B3LYP-D4/C-PCM with 12 explicit outer waters run on [InCl(OH)(H2O)4]+ in aqueous media, S = 0 state in an octahedral environment finished: mean bond length from In to Cl = 2.472 Å, mean bond length from In to hydroxide = 2.114 Å, mean bond length from In to water = 2.255 Å, number of hydrogen bonds donated to the outer waters = 9, number of hydrogen bonds accepted from the outer waters = 5